We ran harmonic transition-state theory on rev-vdW-DF2 on the reaction Ta(N(CH3)2)5(NH)* → Ta(HN(CH3)2)(N(CH3)2)4N* on N-terminated ε-TaN(10-11) (remark: this method missed its lab check on barriers; only an estimate, as no saddle converged) and found that its log₁₀ of the forward rate constant k_f (s⁻¹) at 200 °C is 2.5, its log₁₀ of the forward rate constant k_f (s⁻¹) at 300 °C is 4.6, its log₁₀ of the forward rate constant k_f (s⁻¹) at 400 °C is 6.1 and its log10(k_−1/s⁻¹), reverse step, T = 300 °C is 3.1.
When Se at the O position in bixbyite In2O3 (Ia-3) (net spin 0 μB at charge +2 and 1 μB at charge +1) is calculated with DD-r2SCAN (remark: one charge is never the lowest (negative U); such values missed their lab check), the relaxation energy in charge state +2, from the equilibrium geometry of charge state +1 is 1.95 eV, the dimensionless Huang–Rhys coupling constant S for the defect relaxing in charge state +2 from its charge +1 geometry is 53, the ħΩ (charge +2, +2/+1 configuration coordinate) is 35 meV and the ħΩ (charge +1, +2/+1 configuration coordinate) is 22 meV.
We ran r²SCAN on an O atom (bonded to 1 Ga and 3 Zn; 2.73 Å from the defect) (the lower in coupling of 2 such) at an O vacancy (charge +2; the missing O was bonded to 2 Ga and 2 Zn; nearest metals Ga at 1.8 Å, Ga at 2.0 Å, Zn at 2.1 Å, Zn at 2.6 Å and Zn at 3.4 Å) in amorphous ternary oxide containing gallium and zinc in a mole ratio of 1 to 1 (remark: such values missed their lab check; a learned potential made the glass) and found that its ¹⁷O C_Q is -3.81 MHz and its quadrupole asymmetry parameter η is 0.22.
We ran optB88-vdW//rev-vdW-DF2 on the elementary step Ru(acac)2(CO)2* → Ru(acac)2(CO)* + CO* on Ru(10-15) with 5.9 Si nm⁻² preadsorbed (1.69 nm² cell, acac: acetylacetonate) (remark: the same calculation in rev-vdW-DF2 missed its lab check on clean surfaces' barriers) and found that its activation energy from the adsorbed reactant is 0.00 eV and its E_a,app (from the gas-phase reactant) is -1.96 eV.